{"compound": "W3Hf3Sb2", "space_group": "R32, #155", "system": "constrained to the Ti3W3Sb2 lattice", "method": "DFT (PBEsol)", "DOS near EF (about ±0.2 eV) [states/eV per atom]": 0.390}
{"compound": "TiHf2N2O", "space_group": "I4/mmm, #139", "method": "rev-vdW-DF2+U", "DOS near EF (about ±0.2 eV) [states/eV per atom]": 0.469}
{"compound": "Ni2Fe3Re3", "space_group": "Amm2, #38", "system": "constrained to the Re3Fe3Pt2 lattice", "method": "DFT (PBEsol)", "DOS near EF (about ±0.2 eV) [states/eV per atom]": 1.133, "spin polarisation of the electronic states near the Fermi level [%]": 6.92, "highest spin moment of any atom [Bohr magnetons]": 2.021}
{"compound": "FeMnSr2O6", "space_group": "P4/mmm, #123", "system": "+2.25% shear deformation between [110] and [001]", "method": "LDA+U", "DOS near EF (about ±0.2 eV) [states/eV per atom]": 0.208, "spin polarisation of the electronic states near the Fermi level [%]": 9.95, "highest spin moment of any atom [Bohr magnetons]": 3.622}
{"compound": "Ta3Si5", "space_group": "Pmmm, #47", "system": "constrained to the Ta3As5 lattice", "method": "DFT (PBE)", "DOS near EF (about ±0.2 eV) [states/eV per atom]": 0.775}
{"compound": "CsCl-type ScMg", "system": "+2% axial strain along [110] at fixed cross-section", "method": "DFT-LDA", "DOS near EF (about ±0.2 eV) [states/eV per atom]": 1.280, "⟨vF⟩ [10⁵ m/s]": 2.863, "strain energy [meV per atom]": 2.951, "uniaxial stress (+ tensile, − compressive) [GPa]": 2.208}
{"compound": "ordered Hf0.25Zr0.75N", "space_group": "C2/m, #12", "method": "DFT (PBE)", "DOS near EF (about ±0.2 eV) [states/eV per atom]": 0.330}
{"compound": "WGe2", "space_group": "I4/mmm, #139", "system": "pressure: 3 GPa", "method": "DFT (PBE)", "DOS near EF (about ±0.2 eV) [states/eV per atom]": 0.301, "⟨vF⟩ [10⁵ m/s]": 4.690}
{"compound": "A15 AuTa3", "method": "DFT (r2SCAN)", "DOS near EF (about ±0.2 eV) [states/eV per atom]": 1.383}
{"compound": "ZrHfSe2Te2", "space_group": "P2/m, #10", "system": "+2.4% axial strain along [001] at fixed cross-section", "method": "revTPSS", "DOS near EF (about ±0.2 eV) [states/eV per atom]": 0.132}
{"compound": "AlB2-type NbB2", "space_group": "P6/mmm, #191", "method": "DFT (r2SCAN)", "DOS near EF (about ±0.2 eV) [states/eV per atom]": 0.330, "⟨vF⟩ [10⁵ m/s]": 8.406, "Hill-averaged shear modulus GH [GPa]": 202.3, "Young's modulus E in the Hill approximation [GPa]": 494.1, "C11 [GPa]": 602.9, "C12 [GPa]": 127.0, "experiment": "Young's modulus = 637.43 GPa (293 K)"}
{"compound": "TiFeLa2S6", "space_group": "Fm-3m, #225", "system": "pressure: 4.5 GPa", "method": "DFT (PBEsol)", "remark": "doubtful", "DOS near EF (about ±0.2 eV) [states/eV per atom]": 0.220}
{"compound": "NbZrSr2O6", "space_group": "P4/mmm, #123", "system": "pressure: 6 GPa", "method": "DFT (PBE)", "DOS near EF (about ±0.2 eV) [states/eV per atom]": 0.203}
{"compound": "Bi2Mg", "space_group": "Cmcm, #63", "method": "DFT-LDA", "remark": "doubtful", "DOS near EF (about ±0.2 eV) [states/eV per atom]": 0.517}
{"compound": "GdAs", "space_group": "Fm-3m", "method": "DFT (PBEsol)", "DOS near EF (about ±0.2 eV) [states/eV per atom]": 0.105, "spin polarisation of the electronic states near the Fermi level [%]": 34.69, "highest spin moment of any atom [Bohr magnetons]": 6.796}
{"compound": "AlCuNb2", "space_group": "Pmmm, #47", "system": "+1% biaxial (001) strain at constant perpendicular cell length", "method": "DFT (r2SCAN)", "DOS near EF (about ±0.2 eV) [states/eV per atom]": 0.605, "strain energy [meV per atom]": 3.481, "⟨σ∥⟩ (tension positive) [GPa]": 3.575}
{"compound": "ReMoC2Se2", "space_group": "P2/m, #10", "system": "constrained to the MoCrC2Se2 lattice", "method": "DFT-LDA", "DOS near EF (about ±0.2 eV) [states/eV per atom]": 0.328}
{"compound": "PdPtMg2", "space_group": "Fm-3m, #225", "method": "DFT-LDA", "DOS near EF (about ±0.2 eV) [states/eV per atom]": 0.357, "⟨vF⟩ [10⁵ m/s]": 7.969}
{"compound": "Sn2Mn", "space_group": "I4/mcm, #140", "system": "-2.25% biaxial (100) strain at constant perpendicular cell length", "method": "DFT (PBEsol)", "DOS near EF (about ±0.2 eV) [states/eV per atom]": 0.555, "spin polarisation of the electronic states near the Fermi level [%]": -33.25, "highest spin moment of any atom [Bohr magnetons]": 2.044, "⟨σ∥⟩ (tension positive) [GPa]": -6.456, "experiment": "unstrained Sn2Mn (tetragonal, I4/mcm): ordered moment = 2.3 μB (for Mn, neutron diffraction)"}
{"compound": "Al3CuIr", "space_group": "P3m1, #156", "method": "DFT (PBE)", "DOS near EF (about ±0.2 eV) [states/eV per atom]": 0.199}
{"compound": "Al4AsPN2", "space_group": "P-42m, #111", "method": "PBE+D3(BJ)", "DOS near EF (about ±0.2 eV) [states/eV per atom]": 0.154}
{"compound": "NbZr2N3", "space_group": "I4/mmm, #139", "system": "under uniaxial strain of +1.5% in the [001] direction", "method": "DFT (PBEsol)", "DOS near EF (about ±0.2 eV) [states/eV per atom]": 0.403}
{"compound": "NbMoN2", "space_group": "P-3m1", "method": "DFT (PBEsol)", "DOS near EF (about ±0.2 eV) [states/eV per atom]": 0.386}
{"compound": "Hf3Zr3O2", "space_group": "C2", "system": "+2% biaxial strain in the (001) plane", "method": "DFT (PBEsol)", "DOS near EF (about ±0.2 eV) [states/eV per atom]": 0.654, "strain energy [meV per atom]": 11.22, "⟨σ∥⟩ (tension positive) [GPa]": 5.305}